The reaction OH* + AcOH → OAc* + H2O (AcOH = acetic acid) on methylated amorphous SiO₂ as a model for SiOCH, with 2.8 Si–CH₃ nm⁻² and 1.4 OH nm⁻² (A = 1.45 nm², P = 10 Pa) was studied in transition-state theory on rev-vdW-DF2//r²SCAN+rVV10 (remark: this method missed its lab check on sticking probabilities; a lower, reacted state exists; one patch of a glass that a learned potential made; the slab may have a lower form), where its Arrhenius activation energy at 250 °C, relative to the adsorbed state equals 0.75 eV, its log10 k_fwd (k_fwd in s⁻¹, adsorbed reactant) at 250 °C equals 4.4, its log10 of the reverse rate constant in s⁻¹ at 250 °C equals 8.3 and its log10 γ (γ = reaction probability per collision) at 250 °C equals -6.1.